First-principles data

| Crystal | Space group | Method | Result |
|---|---|---|---|
| hexagonal CuNNb₂ | #194 | PBE | net spin moment 0.00 Bohr magnetons per atom |
| half-Heusler CoSnTa | - | r2SCAN | calculated VBM–CBM gap 1.21 eV |